DFT results

## wurtzite InSb in No. 186, under an applied pressure of 1 GPa
PBEsol results
relative enthalpy (rocksalt structure taken as zero): -28.42 meV atom⁻¹